{"formula": "Hf3PtS3Se5", "sg": "P3m1", "case": "+1% biaxial strain in the (0001) plane", "xc": "r2SCAN+rVV10", "remark": "without LO-TO splitting", "ω_max(Γ) [cm^-1]": 316}
{"formula": "LiRhIn2", "sg": "Fm-3m", "xc": "GAM", "remark": "without LO-TO splitting", "ω_max(Γ) [cm^-1]": 368}
{"formula": "CaIn2PbCl6", "sg": "R3", "xc": "DFT-PBEsol", "remark": "without LO-TO splitting", "ω_max(Γ) [cm^-1]": 242}
{"formula": "MgLaPdAg", "sg": "R3m", "xc": "DFT-PBEsol", "remark": "without LO-TO splitting", "ω_max(Γ) [cm^-1]": 266}